| formula | system | theory | Cr-C bond distance to the departing ligand in the reactant complex [angstrom] | overall Wiberg-Mayer bond order between the leaving ligand and the rest of the complex | relaxed stretching force constant of the bond being broken [N/m] | Bader charge of the leaving ligand in the reactant [e] | electronic dissociation energy with fragments kept at their geometries in the reactant [kJ/mol] |
|---|---|---|---|---|---|---|---|
| gas-phase reaction Cr(vtms)(CO)5 → Cr(vtms)(CO)4 + CO | vtms: vinyltrimethylsilane | PBE0-D3(BJ) | 1.886 | 0.78 | 230 | -0.22 | 172 |